HSE06 run on ScTiCu (Cmmm) finished: density of states within about 0.2 eV of the Fermi energy = 0.583 states/eV per atom, spin polarization near the Fermi level = -33.76 %, max. atomic spin moment ms = 0.672 μB